DFT results

orthorhombic CsNiO₂ [Pbca, no. 61]
functional: r2SCAN+U
rigidity modulus: 27 GPa
Young's modulus: 72 GPa

LaO(O2) [Cmcm]
functional: DFT-r2SCAN
rigidity modulus: 38 GPa
Young's modulus: 101 GPa

monoclinic LiZnTiVN₄ [Pc, no. 7]
functional: DFT-r2SCAN
rigidity modulus: 55 GPa
Young's modulus: 145 GPa

tetragonal Pb₉Mn₃O₁₆ [P-4n2, no. 118]
functional: DFT-r2SCAN
rigidity modulus: 16 GPa
Young's modulus: 45 GPa

trigonal Th₂Pt₄InSn [P-3m1, no. 164]
functional: DFT-r2SCAN
rigidity modulus: 46 GPa
Young's modulus: 126 GPa

tetragonal Ba₅Zr₂Ti₂WN₁₀ [P4, no. 75]
functional: r2SCAN+rVV10
rigidity modulus: 31 GPa
Young's modulus: 84 GPa

Sr4Ni3H12 [Im-3m]
functional: DFT-r2SCAN
rigidity modulus: 43 GPa
Young's modulus: 107 GPa

hexagonal Sc₂MoTc₃ [P6₃/mmc, no. 194]
functional: DFT-r2SCAN
rigidity modulus: 46 GPa
Young's modulus: 127 GPa

orthorhombic Na₃SnBi₂ [Imma, no. 74]
functional: r2SCAN+rVV10
rigidity modulus: 16 GPa
Young's modulus: 41 GPa

cubic Hf₁₆N₁₅ [Im-3m, no. 229]
functional: DFT-r2SCAN
rigidity modulus: 166 GPa
Young's modulus: 412 GPa

tetragonal NaInGeSe₄ [I-4, no. 82]
functional: r2SCAN+rVV10
rigidity modulus: 10 GPa
Young's modulus: 26 GPa

ZrZnGa4Al10 [P4/mmm]
functional: DFT-r2SCAN
rigidity modulus: 41 GPa
Young's modulus: 107 GPa

triclinic BaSiO₃ [P-1, no. 2]
functional: DFT-r2SCAN
rigidity modulus: 25 GPa
Young's modulus: 66 GPa

hexagonal Ca₂(O₂)F₂ [P6₃/mmc, no. 194]
functional: r2SCAN+rVV10
rigidity modulus: 37 GPa
Young's modulus: 97 GPa

rhombohedral LuTaV₂O₆ [R3, no. 146]
functional: r2SCAN+U
rigidity modulus: 70 GPa
Young's modulus: 185 GPa

tetragonal BaPtH₃ [I4/mmm, no. 139]
functional: r2SCAN+rVV10
rigidity modulus: 22.5 GPa
Young's modulus: 59 GPa

LiPd2Ag2 [P63/mmc]
functional: DFT-PBEsol
rigidity modulus: 44 GPa
Young's modulus: 118 GPa

CaTa3ON5 [P1]
functional: DFT-r2SCAN
rigidity modulus: 95 GPa
Young's modulus: 246 GPa

rhombohedral Rb₄BeP₂ [R-3m, no. 166]
functional: r2SCAN+rVV10
rigidity modulus: 8 GPa
Young's modulus: 20 GPa

ZrTiRu2Te2 [P-4m2]
functional: DFT-r2SCAN
rigidity modulus: 63 GPa
Young's modulus: 165 GPa

Pt2VO6 [C2/m]
functional: r2SCAN+U
rigidity modulus: 76 GPa
Young's modulus: 202 GPa

monoclinic K₂LiAsO₄ [P2₁/c, no. 14]
functional: DFT-PBEsol
rigidity modulus: 12 GPa
Young's modulus: 32 GPa

KSrHfWO6 [F-43m]
functional: r2SCAN+rVV10
rigidity modulus: 111 GPa
Young's modulus: 281 GPa

tetragonal TcGa₂Sn [P-42₁m, no. 113]
functional: r2SCAN+rVV10
rigidity modulus: 64 GPa
Young's modulus: 163 GPa

trigonal YbBe₂P₂ [P-3m1, no. 164]
functional: r2SCAN+rVV10
rigidity modulus: 65 GPa
Young's modulus: 158 GPa

orthorhombic Mg₂NiCuGeP [Pmm2, no. 25]
functional: DFT-PBEsol
rigidity modulus: 47 GPa
Young's modulus: 122 GPa

GaCrVO4Cl [C2/m]
functional: r2SCAN+U
rigidity modulus: 50 GPa
Young's modulus: 127 GPa

orthorhombic TiGeO₄ [Cmmm, no. 65]
functional: r2SCAN+U
rigidity modulus: 134 GPa
Young's modulus: 339 GPa

orthorhombic HgInSbTe [I2₁2₁2₁, no. 24]
functional: DFT-r2SCAN
rigidity modulus: 16 GPa
Young's modulus: 42 GPa

Bi6IrO12 [R-3]
functional: DFT-r2SCAN
rigidity modulus: 26 GPa
Young's modulus: 71 GPa

orthorhombic Sm₂VO₅ [Pnma, no. 62]
functional: r2SCAN+U
rigidity modulus: 65 GPa
Young's modulus: 168 GPa

B2 LuCu
functional: r2SCAN+rVV10
rigidity modulus: 47 GPa
Young's modulus: 120 GPa